We ran r²SCAN+rVV10 on atomic F adsorbed on GaN(10-10), with one NH2 on each top Ga and one H on each top N (coverage 1.01 per nm²) (remark: not checked against measurements; at best metastable, as a reacted form is lower in r2SCAN+rVV10) and found that its electronic adsorption energy ΔE_ads, exothermic negative is -2.47 eV and its E(adsorbate/surface) − E(surface) − ½E(F₂) is -1.61 eV.
We ran r2SCAN meta-GGA on an O atom (bonded to 1 Ga and 3 Zn; 2.75 Å from the defect) at interstitial H (charge -1; as H on metal; nearest metals Zn at 1.8 Å, In at 2.0 Å, Zn at 2.1 Å, Ga at 3.1 Å and Ga at 3.4 Å) in amorphous InGaZnO4 (cooled at 3 K/ps) (remark: such values missed their lab check; a learned potential made the glass; usually not the lowest form at this charge; includes a lasting rearrangement of the glass) and found that its oxygen-17 quadrupolar coupling C_Q is 2.71 MHz and its quadrupole asymmetry parameter η is 0.55.
When the gas-phase dissociative ionization e⁻ + InH(OiPr) → InH + OiPr⁺ (rearranged) + 2 e⁻ is calculated with r²SCAN-D4//ωB97X-D3(BJ) (remark: not checked against measurements), the reaction threshold energy from thermochemistry at 0 K is 7.67 eV.
We ran ωB97M-V/SMD//B3LYP-D4 on B–O hydrolysis assisted by H₃PO₄(aq) in borosilicate glass modeled as the B(OH)F–OSi(OH)₃ cluster (3 additional explicit water molecules, 1 M etchant, associative mechanism) (remark: this method missed its lab check) and found that its Gibbs free energy of activation ΔG‡ at 25 °C for the greatest climb from the reactants or any previously reached minimum (whether or not on the path) is 58.3 kJ/mol, its decadic logarithm of the Eyring–Polanyi rate per bond in s⁻¹ at 25 °C with etchant at 1 mol dm⁻³ is 2.6 and its dilute-limit log k at 25 °C (k = second-order Eyring rate constant per bond in M⁻¹ s⁻¹) is 4.3.
When an O atom (bonded to 2 In, 1 Ga and 1 Zn; 2.60 Å from the defect) at an O vacancy (charge +2; the missing O was bonded to 2 In and 2 Ga; nearest metals In at 2.2 Å, Ga at 2.2 Å, Ga at 2.3 Å, In at 2.4 Å and In at 3.0 Å) in amorphous In-Ga-Zn-O (In:Ga:Zn = 3:2:1) is calculated with r2SCAN meta-GGA (remark: such values missed their lab check; a learned potential made the glass; includes a lasting rearrangement of the glass), the oxygen-17 quadrupolar coupling C_Q is -2.11 MHz and the quadrupole asymmetry parameter η is 0.20.
When an O vacancy (charge +1; the missing O was bonded to 2 In and 1 Ga; nearest metals Ga at 1.9 Å, In at 2.1 Å, In at 2.4 Å, Ga at 3.0 Å and Ga at 3.4 Å) in amorphous In-Ga oxide (In:Ga = 1:2) is calculated with HSE06 on r²SCAN geometries (remark: not checked against measurements; a learned potential made the glass; this form is never the stable one in HSE06), the standard deviation σ of the entire In, Ga and H hyperfine pattern in ESR is 213.8 mT, the standard deviation of the complete electron paramagnetic resonance line shape from hyperfine coupling to all indium, gallium and hydrogen nuclei but the single largest contributor is 40.1 mT and the fractional spin participation ratio in a supercell of approximately 180 atoms is 0.046.
When electron-impact ion-pair formation from gas-phase CHF=CF giving CHFC⁺ and F⁻ (parent molecule: 1,2-difluorovinyl radical) is calculated with CCSD(T)//ωB97X-D3(BJ) (remark: not checked against measurements), the reaction threshold energy from thermochemistry at 0 K is 12.00 eV.
We ran HSE06 hybrid DFT on interstitial Si in rutile TiO2 (space group P42/mnm) (remark: this charge state isn't settled) and found that its shortest Si–O separation, defect charge +4 is 1.62 angstrom.
We ran r²SCAN+rVV10 on the reaction O-H* + Zr(NMe2)4 → O-Zr(NMe2)3* + HNMe2 (Zr(NMe2)4 = tetrakis(dimethylamido)zirconium) on hydroxylated m-ZrO₂(1̄11) surface (4.5 bridging OH/nm²) (A = 1.33 nm² per cell) (remark: not checked against measurements) and found that its ΔE_r for forming the adsorbed products from the non-interacting reactants is -3.37 eV, its overall reaction energy, separated reactants to separated products is -3.25 eV and its product desorption energy is 0.12 eV.
When SiH₃SiH₂SiH₂(a) → SiH₂SiH₂(a) + SiH₃(a), CoSi(100), Co/Si termination is calculated with RPBE//rev-vdW-DF2 (remark: not checked against measurements; an adsorbate has partly split), the ΔE_r (each adsorbed species calculated separately) is 0.11 eV.
When the reaction Ru(chd)(CO)3 → Ru(chd)(CO)2* + CO (Ru(chd)(CO)3 = tricarbonyl(1,3-cyclohexadiene)ruthenium) at a full inhibitor layer of trimethoxy(propyl)silane (bound by Si(nPr)(OMe)3 + H* → SiC5H13O2* + CH4O; 2.8 per nm²), less one molecule per cell, on amorphous SiO₂ film surface with an areal OH density of 4.1/nm² (surface cell area 1.45 nm², p = 10 Pa) is calculated with transition-state theory on r²SCAN+rVV10 (remark: not checked against measurements; an unconfirmed saddle; one patch of a glass that a learned potential made; the slab has a lower form; with estimated vibrations), the Arrhenius activation energy of the reaction from the adsorbed state at 250 °C is 1.53 eV, the log10 of the pre-exponential factor for the reaction from the adsorbed state in s⁻¹ at 250 °C is 12.6, the base-10 logarithm of the unimolecular rate constant from the adsorbed state in s⁻¹ at 250 °C is -2.2, the log10(k_−1/s⁻¹) for the reverse step at 250 °C is 11.3 and the log10 of the reaction probability per impingement at T = 250 °C is -14.5.
When [RuF₅(OH)]²⁻ in aqueous solution (octahedral, S = 1) is calculated with ωB97M-V/SMD//B3LYP-D4 with 12 explicit outer waters, the total intrinsic atomic orbital (IAO) charge on the outer waters is -0.41 e.
We ran HSE06-D3(BJ)//r²SCAN+rVV10 on the etch step *AlF2 + *O + HF(g) + H2O(g) → *AlF2-F + *O-H + H2O(g) (HF splitting its H-F bond over AlF2 and O, with H2O as the proton's relay) on amorphous Al₂O₃ with a surface F coverage of 7.2 nm⁻² (Al site, starting bond distances to F/F/O/O = 1.65/1.72/1.79/1.82 Å, 1.11 nm² cell) (remark: one patch of a glass that a learned potential made; one site of one small amorphous model; the surface is metastable, as it has a lower form) and found that its calculated HOMO–LUMO gap of the thin slab before the step, including surface states is 5.53 eV, its highest occupied level of the slab relative to the vacuum level before reaction is -9.30 eV and its pre-reaction lowest unoccupied energy level of the slab with respect to vacuum is -3.77 eV.
We ran rev-vdW-DF2 on cyclo-C(CH₃)CH₂CH₂CHCH adsorbed on Ir(111) (remark: this method missed its lab check) and found that its E_f (vs. CH₄(g), H₂(g)) is 4.01 eV.
We ran RPBE//rev-vdW-DF2 on SiHN(CH₃)₂* → N(CH₃)₂* + SiH* on Si-terminated tetragonal MoSi₂(112) (remark: not checked against measurements; the surface itself rearranges) and found that its ΔE_r (each adsorbed species calculated separately) is -0.21 eV.
When tetragonal (P4mm) BaTiO₃(001) sandwiched between short-circuited Pt(001) electrodes (13 cation planes thick, ending in BaO, fcc Pt strained to fit the film, abrupt single-domain model) is calculated with LDA on r²SCAN+rVV10 geometries (remark: the same calculation in r2SCAN+rVV10 missed its lab check; includes any change in the interface's bonding), the switching-induced shift of the electron injection barrier (P away from minus toward the electrode) is -0.34 eV.